| compound | symmetry | system | method | remark | result |
|---|---|---|---|---|---|
| cyclo[CH(O)CHCHCHCH]* → C5H5* + O* on the Ir(211) surface | - | - | RPBE//rev-vdW-DF2 | - | reaction barrier measured from the adsorbed reactant 1.40 eV |
| beta-Ga2O3 | C2/m | C on O's site, threefold (two tetrahedral Ga neighbors) O site, charge +4, C relaxed off the site, like an interstitial beside a vacancy, no free-carrier scattering, averaged over directions | HSE06 (partly with r2SCAN force constants) + T-matrix and Boltzmann transport | the same calculation in r2SCAN missed its lab check on dopants that give free carriers; the defect's scattering is probably a little low; rough, as an atom is too loosely held to be harmonic | n_defect for a 10% reduction in κL at 300 K 5.8e+18 per cm³; n_defect for a 50% reduction in κL at 300 K 9e+19 per cm³ |
| gas-phase reaction [GaMe2Et]2 → 2 GaMe2Et | - | - | ωB97M-V//PBE0-D3(BJ) | - | enthalpy of dissociation at 298 K 25.7 kJ/mol; free energy change ΔG for the reaction at 298 K, 1 bar -38 kJ/mol; free energy change ΔG for the reaction at 500 K, 1 bar -80 kJ/mol; free energy change ΔG for the reaction at 700 K, 1 bar -120 kJ/mol |
| c-BN | - | oxygen diffusing interstitially, path: the lowest for long-range travel, charge 0 | HSE06 | not checked against measurements | lowest eigenvalue of the saddle-point elastic dipole tensor relative to the orientation-averaged ground state (positive for lattice expansion) -18.0 eV; second-largest eigenvalue of the migration dipole tensor P_sad − ⟨Pgs⟩, ground state averaged over its orientations, positive sign for dilation 8.7 eV; highest principal value of the activation elastic dipole tensor (saddle point minus orientation-averaged ground state, positive for expansion) 18.6 eV |
| indium gallium oxide (amorphous, 1 In per 5 Ga) | - | O atom (bonded to 1 In and 2 Ga at 1.84 to 2.09 Å), no defects, quench #1 | LAK on r2SCAN geometries | such values missed their lab check; a learned potential made the glass | oxygen-17 quadrupolar coupling C_Q 4.82 MHz |
| H atom transfer from adsorbed MoO(OH)Br2 to the Si-terminated Mo3Si(110) surface, leaving MoO2Br2* | - | - | rev-vdW-DF2 | - | dTS(O-H), breaking bond 1.30 Å; ν‡ (magnitude of the imaginary frequency, fixed slab) 1430 cm⁻¹; transition-state net Bader charge of the adsorbate -2.50 e; zero-point energy contribution to the forward activation barrier -0.20 eV |
| Si dangling bond (three O back bonds) near the SiO2/Si(001) interface (model 4) | - | 3.8 Å into the amorphous SiO2 from interface 1, EF at the VBM of Si, vs. H2 molecules | r2SCAN | one site in one model; not checked against measurements | formation energy in charge state +1, referenced to the H-passivated site 1.09 eV; formation energy in charge state 0, referenced to the H-passivated site 1.94 eV |
| polar orthorhombic (Pca21) Hf0.5Zr0.5O2 with Sc on 6.25% of the cation sites and Ta on 6.25% of the cation sites | - | stress-free, one quasi-random Hf14Zr14Sc2Ta2O64 cell, uniform polarization reversal with the polar and spacer layers swapping roles | PBEsol | the same calculation in r2SCAN+rVV10 missed its lab check; another path to the same state is lower; real films switch at far lower fields | Ec (intrinsic, max. path slope, forward) 15.3 MV/cm; intrinsic coercive field from the maximum slope of the switching path, backward 15.2 MV/cm |
| interstitial H atom in the vicinity of the a-Al2O3/a-InGaZn4O7 interface | - | 1.7 Å from interface 2 in a-InGaZn4O7, bonded to 1 O for q = +1 and to 2 Zn for q = -1, EF at the VBM of a-InGaZn4O7, relative to H2 molecules | HSE06 | one site in one model; its depth differs with its charge; not checked against measurements | formation energy for a defect charge of +1 -2.87 eV |
| InGaZnO4 | P2/m | V_Zn–V_O pair, Ga and Zn ordered in rows, charge +1, spin 1/2, on the O site with 2 Ga and 2 Zn at a mean 1.99 Å, about C1 symmetry, nucleus: O with 3 In at 2.21 to 2.22 Å, with the most spin | HSE06 | - | Fermi contact hyperfine coupling a_iso of ¹⁷O -49.1 MHz; b(¹⁷O) in A∥ = a + 2b -121 MHz; oxygen-17 quadrupole coupling constant (QCC) -13.6 MHz; electric field gradient asymmetry parameter 0.02; local spin population from Voronoi analysis 0.824 electrons; s-orbital spin population in the atom's PAW sphere 0.012 electrons |
| near-interface Si dangling bond with two C and one N back-bonds at nitrided SiO2 on 4H-SiC(11-20) | - | 0.6 Å into the 4H-SiC from interface 2, total charge 0, reaction: Si• + H2 → Si-H + H | LC-ωPBE | one path at one site in one model; a doubtful saddle; no saddle lies above both ends; the same calculation in HSE06 missed its lab check | forward reaction barrier 0.40 eV |
| reaction Ti(CH3CH(CH3)OH)(CH3CH(CH3)O)2(NH2)* → Ti(CH3CH(CH3)O)2(NH2)* + CH3CH(CH3)OH* on N/Ti-terminated TiN(100) | - | - | optB88-vdW//rev-vdW-DF2 | the same calculation in rev-vdW-DF2 missed its lab check | reaction barrier measured from the adsorbed reactant 0.55 eV |
| CH3C(CH)OH adsorbed on Si-terminated NiSi2(111) | - | - | rev-vdW-DF2 | - | q_Bader(ads) -0.68 e; work function change upon adsorption at one adsorbate per 1.15 nm² -0.24 eV; ω_max of the adsorbate (harmonic) 3327 cm⁻¹ |
| the reaction NiCl2* + SiI3* → NiCl* + SiClI3* on Ni/Si-terminated NiSi(111) | - | - | rev-vdW-DF2 | further bonds break past the saddle | dTS(Ni-Cl), breaking bond 2.43 Å; forming Cl-Si bond distance at the TS 2.40 Å; ν‡ (magnitude of the imaginary frequency, fixed slab) 70 cm⁻¹; transition-state net Bader charge of the adsorbate -1.31 e; zero-point energy contribution to the forward activation barrier -0.01 eV |
| tBuCOOH adsorbed on hydroxylated monoclinic ZrO2(-111), with 4.5 bridging OH per nm² | - | 0.75 intact molecules per nm² | RPBE-D3//r2SCAN+rVV10 | not checked against measurements; at best metastable, as a reacted form is lower in r2SCAN+rVV10 | adsorption energy (negative if bound) -1.16 eV |
| bare RuAl(110) following hydrogen adsorption, 16.0 × 10¹⁴ cm⁻² H added | - | 1.00 nm² surface cell | rev-vdW-DF2//r2SCAN+rVV10 | r2SCAN+rVV10 missed its lab check on level shifts; r2SCAN+rVV10's magnetism here may be an artefact | work function (WF) 5.12 eV; change in work function from the unmodified surface 0.19 eV |